Calculations on rhombohedral La$_{2}$GaSe (R-3m) with DFT (PBEsol) yield a ΔH$_{f}$ of -1.19 eV atom⁻¹.
With HSE06 hybrid DFT, we obtain for hexagonal CsBeAs (P-6m2) (remark: doubtful: it includes the strain energy of another functional's geometry) a ΔH$_{f}$ of -0.40 eV atom⁻¹.